Calculated properties

Formula, Space group, System, Method, Density of states within about 0.2 eV of the Fermi level [states/eV per atom]
(100)-oriented Ti2Ga5 surface, P4/mbm, thickness t = 4.5 Å, r²SCAN, 1.146